Calculated properties

Compound & Case & Theory & Remark & ¹⁷O quadrupolar coupling constant C_Q [MHz] \\
\hline
amorphous Ga-Zn oxide (Ga:Zn = 5:1) & O atom (bonded to 3 Ga; 2.87 Å from the defect) at two interstitial H from a split H2 (charge 0; as one H on metal and a hydroxyl; the metals nearest to either H are Ga at 1.6 Å, Ga at 2.4 Å, Ga at 2.5 Å, Zn at 2.8 Å and Ga at 3.0 Å) & HSE06 on r2SCAN geometries & such values missed their lab check; a learned potential made the glass & 5.30 \\